Computed values

## Cl in place of one Ta atom 0.8 Å below the Si-terminated TaSi2(10-12) surface, Cl relaxes off the site
rev-vdW-DF2 results
remark: metastable, as the impurity lies over 1 eV lower away from the site
Cl height above the topmost atoms of the clean surface: 0.25 Å
Cl offset from the lattice site: 1.68 Å
d_min(Cl–Si): 2.20 Å
partial charge on Cl from Bader analysis: -0.71 e
maximum host-atom displacement: 1.10 Å

## adsorbed Cl atom on NiSi(010) with mixed Ni–Si termination, axes b < a < c, 1.7 Cl atoms/nm², most stable site
rev-vdW-DF2 results
Cl height above the topmost atoms of the clean surface: 2.03 Å
d_min(Cl–Si): 2.12 Å
partial charge on Cl from Bader analysis: -0.73 e